Task: estimate the PET-MAD-S 1.6 (machine-learned potential) result for TaWAl2N4 (P3m1).
Answer: shear modulus (Hill average) 120.3 GPa, Young's modulus (Hill average) 309.2 GPa, elastic constant C11 398.9 GPa, elastic constant C12 159.5 GPa, elastic constant C13 124.3 GPa and elastic constant C33 562.3 GPa